First-principles data

Crystal	Symmetry	System	Functional	Remark	Conduction-band effective mass [mₑ]
rhombohedral NaSc2SbO6	R3	with the lattice vectors of NaSc2BiO6	HLE17	-	1.08
LuYO4	Cm	-	HSE06	doubtful	1.00
orthorhombic Sc7AlN8	Imm2	8 GPa	PBEsol	-	0.36
rhombohedral Rb3SbF6	R3	-2% isotropic strain within the (0001) plane	PBEsol+D3(BJ)	-	1.72
orthorhombic Ba3SrGe2O8	Amm2	-	PBEsol	-	0.42
rhombohedral CaBi2SiO6	R3	-	PBEsol	doubtful	0.79
orthorhombic Zn6Hg2S6TeSe	Imm2	+1.6% isotropic strain within the (001) plane	HSE06	-	0.15
hexagonal CsIF2	P63/mmc	-	BLYP	-	0.99
SrCaHf2O6	Pmn21	-	TM	-	0.76
triclinic Cd3HgSeS3	P1	-	PBEsol	-	0.05
tetragonal Ag2Bi2ZrO4Se2	I4/mmm	+1.5% isotropic strain within the (001) plane	PBEsol	-	0.21
orthorhombic BaBiCuSe3	Cmcm	with the lattice vectors of BaBiCuTe3	PBEsol	doubtful	0.29
CaPb2S3	I4/mmm	-	PBEsol	-	0.25
monoclinic SnPt2Se6	C2/m	-	rev-vdW-DF2	doubtful: the gap is so narrow that the bands may be inverted	0.38
monoclinic LiAsO2	P21/m	-	LDA	doubtful: it relaxed to a cell whose proportions differ from the given one's by over 8%	0.80
elpasolite Cs2NaYbCl6	-	+1.2% isotropic strain within the (001) plane	TASK	-	1.62
Ba2SbBr	R-3m	-	LDA	-	0.42
orthorhombic Cu4Zn2SiGeS8	Amm2	-	LDA	-	0.17
triclinic Ag2CdZn3Ga2S8	P1	+3% [010] uniaxial strain, lateral dimensions fixed	PBEsol	-	0.14
monoclinic Cs2Pt4SeS5	Cm	-	HSE06	-	0.49
Ag3TaSSe3	R3m	+2% biaxial strain in the (11-20) plane, other dimensions held	HSE06	-	0.50
NbSe2Cl2	-	two-dimensional (2D) nanosheet	LDA	-	1.31
tetragonal Ba3Pb5O8	I4mm	-	TASK	-	0.84
Ag2HfCl6	R-3	-	LDA	-	1.26